| formula | symmetry | case | functional | remark | result |
|---|---|---|---|---|---|
| hexagonal SnAu | P6/mmm | at the lattice parameters of CuSn | vdW-DF2 | - | lowest q = 0 optical phonon frequency ν_opt (minus sign if imaginary) -90.77 cm-1 |
| cubic Ni3MnS4 | P-43m | - | r2SCAN | - | lowest q = 0 optical phonon frequency ν_opt (minus sign if imaginary) 125.9 cm-1 |
| hexagonal V3WC4 | P-6m2 | - | PBEsol | - | lowest q = 0 optical phonon frequency ν_opt (minus sign if imaginary) 181.3 cm-1; e-ph resistivity at room temperature (I ∥ ab) 44.08 uOhm cm; c-axis ρ_e-ph at room temperature 56.40 uOhm cm; electron-phonon coupling constant λ 0.994; average distance an electron travels between collisions at room temperature 1.704 nm |
| monoclinic VCsS2 | C2/c | -3% uniaxial strain parallel to [010] | r2SCAN | doubtful | lowest q = 0 optical phonon frequency ν_opt (minus sign if imaginary) 45.00 cm-1 |
| rhombohedral SnZnCuBa | R3m | at the lattice parameters of BaCuZnAl | PBEsol | - | lowest q = 0 optical phonon frequency ν_opt (minus sign if imaginary) 59.92 cm-1 |
| tetragonal YEu4Ba | P4/mmm | - | PET-OMat-S (machine-learned potential) | - | lowest q = 0 optical phonon frequency ν_opt (minus sign if imaginary) 30.36 cm-1 |
| rhombohedral SnMgTe2 | R-3m | pressurized to 1 GPa | PET-OMAD-S (machine-learned potential) | - | lowest q = 0 optical phonon frequency ν_opt (minus sign if imaginary) 50.08 cm-1 |
| monoclinic HgZnSe2 | Cm | - | Stillinger-Weber (force field) | - | lowest q = 0 optical phonon frequency ν_opt (minus sign if imaginary) 51.21 cm-1 |
| tetragonal GaCoMn | I4mm | - | PBEsol | - | lowest q = 0 optical phonon frequency ν_opt (minus sign if imaginary) 202.8 cm-1 |
| cubic CuV2Ti | F-43m | - | PBEsol | - | lowest q = 0 optical phonon frequency ν_opt (minus sign if imaginary) 210.3 cm-1; electron-phonon coupling constant λ 0.440; average distance an electron travels between collisions at room temperature 2.842 nm |
| orthorhombic Mo4TaNb | Cmmm | +1.5% shear deformation between [100] and [001] | r2SCAN | - | lowest q = 0 optical phonon frequency ν_opt (minus sign if imaginary) 161.2 cm-1 |
| C2F4S2 | P21/c | - | HSE06+D3(BJ) | doubtful: it relaxed to a cell whose proportions differ from the given one's by over 8% | lowest q = 0 optical phonon frequency ν_opt (minus sign if imaginary) 34.19 cm-1 |
| tetragonal Pb2ZnMgAs4 | I-4 | +2.4% uniaxial strain parallel to [100] | r2SCAN | - | lowest q = 0 optical phonon frequency ν_opt (minus sign if imaginary) 48.99 cm-1 |
| hexagonal ZnTe | P6_3mc | - | CHGNet 0.3.0+D3(BJ) (machine-learned potential) | - | lowest q = 0 optical phonon frequency ν_opt (minus sign if imaginary) 14.76 cm-1 |
| tetragonal PtAu5 | P4/mmm | - | EAM (force field) | - | lowest q = 0 optical phonon frequency ν_opt (minus sign if imaginary) 37.13 cm-1 |
| orthorhombic WB | - | - | r2SCAN | - | lowest q = 0 optical phonon frequency ν_opt (minus sign if imaginary) 159.2 cm-1 |